{"formula": "Zn2Pb3Te5", "sg": "I-4m2", "xc": "r2SCAN meta-GGA", "mh* (harmonic average over directions) [m0]": 0.416}
{"formula": "orthorhombic Cu2HgGeSe2Te2", "sg": "Fmm2, orthorhombic", "case": "+1.6% biaxial strain in (010), no Poisson relaxation", "xc": "DFT (PBEsol)", "electronic density of states near the Fermi level (within about 0.2 eV) [states/eV per atom]": 0.120, "ΔE vs. the undeformed cell [meV/atom]": 5.226, "avg. in-plane stress (+ = tension) [GPa]": 1.978}
{"formula": "cubic intermetallic ScRhCu4", "sg": "F-43m, cubic", "xc": "HISS", "electronic density of states near the Fermi level (within about 0.2 eV) [states/eV per atom]": 0.466}
{"formula": "monoclinic Rb3BAs2", "sg": "C2/c, monoclinic", "case": "+3.6% shear, axes [001] and [010]", "xc": "DFT (PBEsol)", "low-frequency dielectric constant": 9}